Formula; Symmetry; Method; Remark; Heat of formation [eV atom⁻¹]
Hf3SnO8; I-42m; PBEsol; doubtful: it includes the strain energy of another functional's geometry; -3.07
Zn2SnSiN4; Pc, #7; PET-MAD-S 1.6 (machine-learned potential); -; -0.51